DFT results

PBEsol ΔSCF on r2SCAN+rVV10 geometries gives an N atom (in Cl4H3N2Si2; bonded to H, N and Si; accepting an H bond from N) of the adsorbed product of the step N-Si(SiCl3)Cl2* + N2H4 → N-Si(SiCl3)Cl(NHNH2)* + HCl (earlier: Si2Cl6 binds at N-H and loses Cl as HCl; SiCl3 = trichlorosilyl) on β-Si₃N₄(0001) surface with 6.0 NH₂ and 6.0 NH groups per nm² (coverage = 0.67/nm2) (remark: its lab check passed, but had no case like this; the product may have lower forms) a core-level N 1s binding energy (from the vacuum level of the adsorbate-free surface, calibrated to one measured line) of 403.84 eV and a core-level N 1s binding-energy shift (relative to the substrate's own line) of 3.29 eV.
r2SCAN ΔSCF on r2SCAN+rVV10 geometries gives an N atom (in C8H24N4Ta; bonded to 2 C and Ta, and to Hf of the surface; one of 2 alike) of the adsorbed product of the step O-H* + Ta(NMe2)5 → O-Ta(NMe2)4* + HNMe2 on hydroxylated monoclinic HfO2(001), with 7.6 bridging OH per nm² (coverage 0.95 per nm²) (remark: its lab check passed, but had no case like this; the product may have lower forms) a core-level N 1s binding energy (from the vacuum level of the adsorbate-free surface, calibrated to one measured line) of 402.82 eV.
HSE06 ΔSCF on r2SCAN+rVV10 geometries gives a surface N atom (bonded to 3 Al, and to Si of the adsorbate; 0.2 Å above the adsorbate-free surface's top heavy atom) beside reacted SiH2I2 (split into H2ISi (on Al and N) and I (on Al)) on clean AlN(101̄0) (coverage = 1.08/nm2) (remark: its lab check passed, but had no case like this; other products may be lower) a core-level N 1s binding energy (from the vacuum level of the adsorbate-free surface, calibrated to one measured line) of 402.37 eV and a core-level N 1s binding-energy shift (relative to the substrate's own line) of 1.25 eV.
r2SCAN ΔSCF on r2SCAN+rVV10 geometries predicts that an N atom (in C6H18HfN3; bonded to 2 C and Hf) of the adsorbed product of the step Hf(NMe2)4 → Hf(NMe2)3* + NMe2* on bare β-Ga₂O₃ (010) surface (coverage = 0.73/nm2) (remark: its lab check passed, but had no case like this; the surface is metastable, as it has a lower form; the product may have lower forms) has a core-level N 1s binding energy (from the vacuum level of the adsorbate-free surface, calibrated to one measured line) of 403.89 eV.
r2SCAN ΔSCF on r2SCAN+rVV10 geometries gives an N atom (in C6H18HfN3; bonded to 2 C and Hf) of the adsorbed product of the step Hf(NMe2)3* → Hf(NMe2)2* + NMe2* (earlier: Hf(NMe2)4 dissociates at its bond to NMe2) on bare Ge(100) slab with p(2×2) dimer buckling (coverage = 0.78/nm2) (remark: its lab check passed, but had no case like this; the product may have lower forms; less sure, as electrons probably drifted into a level that the hole pulls down) a core-level N 1s binding energy (from the vacuum level of the adsorbate-free surface, calibrated to one measured line) of 403.49 eV.
HSE06 ΔSCF on r2SCAN+rVV10 geometries predicts that a surface N atom (bonded to H and Si, and to C of the adsorbate; level with the adsorbate-free surface's top heavy atom) beside reacted CF2 (turned into CHF2 (with H from the slab, on N)) on (2×1)-reconstructed Si(100) surface with one Si–NH₂ and one Si–H per dimer, all Si–NH₂ on the same side of the row (coverage = 0.85/nm2) (remark: other products may be lower) has a core-level N 1s binding energy (from the vacuum level of the adsorbate-free surface, calibrated to one measured line) of 403.23 eV.
r2SCAN ΔSCF on r2SCAN+rVV10 geometries predicts that an N atom (bonded to 2 C and Zr; one of 2 alike) of intact adsorbed Zr(NMe2)4 on dried amorphous SiO₂ surface with strained, exposed Si and a free OH density of 1.4 nm⁻² (coverage = 0.69/nm2) (remark: its lab check passed, but had no case like this; one small patch, and a learned potential made the glass; the surface is metastable, as it has a lower form) has a core-level N 1s binding energy (from the vacuum level of the adsorbate-free surface, calibrated to one measured line) of 404.37 eV.
r2SCAN ΔSCF on r2SCAN+rVV10 geometries predicts that an N atom (bonded to 2 H and C, and to Ir of the surface) of intact adsorbed tBuNH2 on bare Ir(111) (coverage 0.98 per nm²) (remark: its lab check passed, but had no case like this) has a core-level N 1s binding energy (from the Fermi level, calibrated to one measured line) of 399.52 eV.
HSE06 ΔSCF on r2SCAN+rVV10 geometries gives an N atom (bonded to 2 C and Zr; one of 2 alike) of intact adsorbed Zr(NEtMe)4 on clean monoclinic ZrO₂(1̄11) slab (coverage = 0.75/nm2) (remark: its lab check passed, but had no case like this) a core-level N 1s binding energy (from the vacuum level of the adsorbate-free surface, calibrated to one measured line) of 402.18 eV.
r2SCAN ΔSCF gives an added N atom (bonded to 3 Hf at 2.03 to 2.09 Å; 4.5 Å into the monoclinic HfO2(010) from the electrode's outer plane) at N on O's site (4.5 Å into the monoclinic HfO2(010) from the electrode's outer plane) in a stack of (010)-oriented monoclinic HfO₂ between (110)-oriented molybdenum electrodes with an additional 5.6 oxygen atoms per square nanometre (remark: atoms' shifts narrowly missed their lab check; one small model of the interface; the oxide's binding energies are probably too high) a core-level N 1s binding energy (from the Fermi level, calibrated to one measured line) of 395.66 eV.
PBEsol ΔSCF on r2SCAN+rVV10 geometries predicts that a surface N atom (bonded to 3 Ti, and to Zr of the adsorbate; level with the adsorbate-free surface's top heavy atom) beside the adsorbed product of the step N-H* + ZrCl4 → N-ZrCl3* + HCl on TiN(111) slab capped by a complete layer of NH in place of the next N plane (coverage = 1.08/nm2) (remark: its lab check passed, but had no case like this; an idealized termination; the product may have lower forms) has a core-level N 1s binding energy (from the Fermi level, calibrated to one measured line) of 396.23 eV and a core-level N 1s binding-energy shift (relative to the substrate's own line) of -1.21 eV.